DFT results

| Crystal | Space group | System | lab value | Method | Result |
|---|---|---|---|---|---|
| MgAc2ZrO6 | C2/m | - | - | DFT (r2SCAN) | net magnetic moment μ 0.00 Bohr magnetons per atom |
| ClNS | Immm, No. 71 | - | - | r²SCAN+rVV10 | E_f 0.45 eV per atom |
| CoH₅Mg₂ | I4/mmm, No. 139 | - | CoH5Mg2 (P4/nmm): density 2.82 g/cm³ | DFT (r2SCAN) | crystal density 2.96 g cm⁻³; E_hull (compound itself excluded from the hull) 42 meV/atom; cohesive energy Ec 2.74 eV per atom; total DOS at the Fermi energy 0.07 per eV per atom |
| CrCs₂N₄Ti | F-43m, No. 216 | - | - | derived from the RPA on formation and cohesion (on PBEsol's orbitals) | RPA-calculated energy of formation per atom of nitrogen -1.28 eV |
| Ba2Pd3O4Cl2 | I4/mmm | - | - | hybrid DFT (HSE06) | calculated bandgap 0.30 eV |
| Lu2OsIr | Fm-3m | no spin | - | DFT (PBE) | shear elastic modulus 69 GPa; E 179 GPa |
| CrLiO₄ | Cmcm, No. 63 | - | - | DFT (r2SCAN) | crystal density 2.70 g cm⁻³; E_hull (compound itself excluded from the hull) 236 meV/atom; cohesive energy Ec 4.32 eV per atom |
| CaLiN(011) surface | Pnma, No. 62 | against: water | - | HSE06, with the vacuum from r²SCAN | HSE06 ionization potential 2.93 eV; HSE06 electron affinity 0.53 eV |